DFT results

Compound; Symmetry; Theory; Result
Zr2MoRu5B2; No. 127; r2SCAN; resistivity times mean free path along worst axis 39.1 ×10⁻¹⁶ Ω m²
YZnAl2; Cmcm; r2SCAN; "field gradient Vzz (Zn) -1.86 ×10²¹ V/m²; field gradient's asymmetry (Zn) 0.81; quadrupole coupling size (Zn) 5.49 MHz; highest NQR line (Zn) 1.50 MHz"
TaMnFe2C; No. 123; r2SCAN; "field gradient Vzz (Ta) 3.04 ×10²¹ V/m²; field gradient's asymmetry (Ta) 0.00; quadrupole coupling size (Ta) 233 MHz; highest NQR line (Ta) 50.0 MHz; field gradient Vzz (Mn) -2.51 ×10²¹ V/m²; field gradient's asymmetry (Mn) 0.00"
Mg12In3Al; No. 123; r2SCAN; "plasma frequency 7.40 eV; rms Fermi velocity 11.0 ×10⁵ m/s; resistivity times mean free path 10.2 ×10⁻¹⁶ Ω m²; lowest plasma frequency 7.15 eV; highest plasma frequency 7.53 eV; resistivity times mean free path along best axis 9.86 ×10⁻¹⁶ Ω m²"